Q: What does r2SCAN give for cubic antiperovskite SnCa3O (under +4.5% shear between [001] and [110])?
A: The energy relative to the unstrained cell is 7.878 meV/atom and the shear stress is 2.496 GPa.

Task: estimate the r2SCAN result for WAl in Cmmm (fixed TiW cell).
Answer: density of states within about 0.2 eV of the Fermi level 0.463 states/eV per atom and mean Fermi velocity 6.941 10⁵ m/s

Task: estimate the LAK result for Cd2Hf in P6_3/mmc.
Answer: density of states within about 0.4 eV of the Fermi level 0.847 states/eV per atom

Task: estimate the r2SCAN result for alpha-Fe2O3 in R-3c (+4.5% biaxial strain in the (0001) plane, other dimensions held) (remark: doubtful: the run may have ended in a false, metastable or unconverged electronic or spin state).
Answer: electron effective mass 4.34 m_e